Computed values

Task: estimate the GAM result for a neutral silver vacancy in TaAg3SSe3 [R3m, No. 160] (relative to the pure elements, supercell of 32 atoms) (remark: doubtful: it includes the strain energy of another functional's geometry).
Answer: defect formation energy 0.50 eV

Task: estimate the PBEsol result for neutral fluorine at an interstitial site in lanthanum diselenide [C2/m, No. 12] (supercell of 24 atoms, under selenium-rich conditions).
Answer: defect formation energy -2.23 eV

Q: What does r2SCAN give for a neutral selenium vacancy (site 1 of 2) in SnCu2Tl2Se4 [Fmm2, No. 42] (relative to the pure elements, supercell of 36 atoms)?
A: The defect formation energy is 1.04 eV.

Q: What does MACE-MPA-0+D3(BJ) (machine-learned potential) give for a neutral Se vacancy in HfZr2S4Se2 [P-3m1] (63-atom cell, from the pure elements)?
A: The defect formation energy is 2.14 eV.

Task: estimate the HSE06 result for a neutral copper vacancy in CuNi4Ta [F-43m, No. 216] (relative to the pure elements, supercell of 24 atoms) (remark: doubtful: it includes the strain energy of another functional's geometry).
Answer: defect formation energy 1.92 eV

Q: What does r2SCAN give for neutral antisite indium on the gallium sublattice (next to 3 As and 1 P) in ordered In0.6Ga0.4P0.4As0.6 [Cm, No. 8] (relative to the pure elements, supercell of 30 atoms)?
A: The defect formation energy is 0.20 eV.

Q: What does HSE06 give for a neutral arsenic vacancy (site 1 of 2) in Al2GaN2As [P3m1, No. 156] (relative to the pure elements, supercell of 48 atoms) (remark: doubtful: it includes the strain energy of another functional's geometry)?
A: The defect formation energy is -0.47 eV.

Q: What does HSE06 give for neutral oxygen at an interstitial site in Zn5CdSeTe5 [P3m1, No. 156] (relative to the pure elements, supercell of 48 atoms) (remark: doubtful: it includes the strain energy of another functional's geometry)?
A: The defect formation energy is -0.13 eV.